With DFT (r2SCAN), we obtain for Mg₄AgGa [C2/m] an ε_2^inter(0.5 eV) of 94, an ε_2^inter(0.75 eV) of 55, an ε_2^inter(1 eV) of 45, an ε_2^inter(1.25 eV) of 41, an ε_2^inter(1.5 eV) of 35 and an ε_2^inter(2 eV) of 16.